Simulation summary

Formula; Space group; Theory; Lattice constant a [Å]; Lattice constant b [Å]; Lattice constant c [Å]; Density [g/cm³]; Mean distance to the nearest neighbour [Å]; Shortest distance between two atoms [Å]
Sr2CaAu; Pnma; r2SCAN; 8.015; 10.62; 7.231; 4.450; 3.109; 2.969